First-principles data

At the r²SCAN level, Vac_Pt (q = 0) in tetragonal ZrIrPt2 (space group No. 123) (32 atoms per supercell) shows a density of states N(E) averaged over approximately EF ± 0.4 eV of 0.507 states/eV per atom.
According to MS1, tetragonal Nb5Te4 (space group No. 87) has a density of states N(E) averaged over approximately EF ± 0.4 eV of 0.572 states/eV per atom.